Simulation summary

According to r²SCAN, Y4Mg3In (space group R-3m) has a colour CIELAB (L*) of 78, a colour CIELAB (a*) of 0.00, a colour CIELAB (b*) of -1 and a colour CIELAB (C*) of 1.
At the r²SCAN level, BaRh2Sn (space group R-3m) (remark: metallic, and in good metals electrons carry most of the heat) shows an electronic thermal conductivity by Wiedemann Franz at 300 K of 19 W/(m K), a bulk over shear modulus of 2.29, a longitudinal sound speed of 3.67 km/s, a transverse sound speed of 1.93 km/s, a mean sound speed of 2.16 km/s, a Debye temperature of 219 K and a minimum lattice thermal conductivity of 0.49 W/(m K).
At the r2SCAN+U+rVV10 level, Ag2CuPuCl8 (space group P-1) shows a mean Bader basin volume (Ag) of 18.5 Å³, a mean Bader basin volume (Cu) of 11.1 Å³, a mean Bader basin volume (Pu) of 18.3 Å³ and a mean Bader basin volume (Cl) of 27.6 Å³.
At the r²SCAN level, SrCaAgSi3 (space group Fmmm) shows an interband ε2 (0.5 eV) of 6.1, an interband ε2 (0.75 eV) of 13, an interband ε2 (1 eV) of 21, an interband ε2 (1.25 eV) of 13, an interband ε2 (1.5 eV) of 9.0 and an interband ε2 (2 eV) of 12.
At the r²SCAN level, Hf2IrCu (space group P4/mmm) shows a computed band gap of 0.0 eV.
According to r2SCAN+rVV10, Y3AlSe6 (space group Cmc21) has a mean electron effective mass of 0.67 electron masses.
According to r²SCAN, Sr2PtZn7 (space group P-4m2) has an interband ε2 (0.5 eV) of 91, an interband ε2 (0.75 eV) of 58, an interband ε2 (1 eV) of 38, an interband ε2 (1.25 eV) of 29, an interband ε2 (1.5 eV) of 20 and an interband ε2 (2 eV) of 11.
According to r²SCAN, PrCoAl4 (space group Pmma) has a field gradient Vzz (Co) of -1.87 ×10²¹ V/m², a field gradient's asymmetry (Co) of 0.19, a quadrupole coupling size (Co) of 19.0 MHz and a highest NQR line (Co) of 4.05 MHz.